Calculated properties

According to HSE06, tetragonal Cs2MnF2Cl4 (No. 139) has a lattice parameter along the a axis of 7.119 Å, a cell length c of 10.38 Å, a mass density of 3.160 g/cm^3, an avg. NN distance r_NN of 2.420 Å and an average bond length from Cs to its 12 closest atoms of 3.631 Å.